We ran r2SCAN-D4//ωB97X-D3(BJ) on the gas-phase dissociative ionization e⁻ + AsH2(OH) → AsH(OH) + H⁺ + 2 e⁻ (remark: not checked against measurements) and found that its Eth (thermochemical, 0 K) is 16.43 eV.
We ran PBEsol at r2SCAN's lattice on a B-for-Si substitution paired with an Al-for-Si substitution (BSi–AlSi) in α-quartz O2Si (q = -1, point group C1) and found that its interatomic distance d_B–O from the defect B, averaged over 3 adjacent O atoms is 1.460 angstrom.